First-principles data

clean Pt(111), ordered monolayer of the thiol C2H6S (R-SH → RS* + ½ H2, R = ethyl) by rev-vdW-DF2 (remark: not checked against measurements; a small difference, which magnifies errors) -> differential reaction energy per molecule from 3.75 to 4.28 molecules/nm² (negative = favorable) -1.4 eV, differential reaction energy per molecule from 4.28 to 5.00 molecules/nm² (negative = favorable) -1.3 eV
Ni₄₈Al₁₂N₄₀ (amorphous), liquid-quenched, initial magnetic moments all aligned by PBEsol (remark: some light atoms bonded to each other; partly a metal with trapped N2 molecules; its elements have begun to separate, so it may depend on the cell's size; not fully relaxed; a learned potential made the glass) -> typical Al–Al nearest-neighbor distance 3.00 Å, typical Al→N NN distance 1.85 Å, typical Al→Ni NN distance 2.47 Å, typical N–N nearest-neighbor distance 2.76 Å, typical N→Ni NN distance 1.83 Å, typical Ni–Ni nearest-neighbor distance 2.41 Å